When CH2CCHCC on (010)-oriented ScSi with a mixed Sc/Si terminating layer (crystal axes chosen so that c < a < b) is calculated with r2SCAN+rVV10//rev-vdW-DF2 (remark: the same calculation in rev-vdW-DF2 missed its lab check), the formation energy (reference species: CH4(g), H2(g)) is 7.43 eV.